DFT (r2SCAN) gives a (001) slab of HfEuS$_3$ (Pnma) (film 12.9 angstroms in thickness) an ionization potential of 4.2 eV.

MS-PBEl predicts that a (010) slab of In$_2$AgTe$_3$I (Cm) (film 11.1 angstroms in thickness) has an ionization potential of 5.0 eV.